Simulation summary

| crystal | case | method | remark | energy of the saddle point relative to the starting site, without zero-point energy [eV] |
|---|---|---|---|---|
| outward transport of sulfur atoms at the CoSi₂ (111) facet terminated by silicon | 2.0 S atoms/nm², from its most stable site up to 2.58 Å deep to that on the surface | RPBE on rescaled rev-vdW-DF2 geometries | not checked against measurements; the thin clean slab is slightly more stable with its upper planes slid; metastable, as a structure with a displaced host atom lies over 1 eV lower; a lower route may have been missed; the saddle leads to a state with a displaced host atom; not the effective barrier, as the route passes a lower minimum that would trap the atom | 0.09 |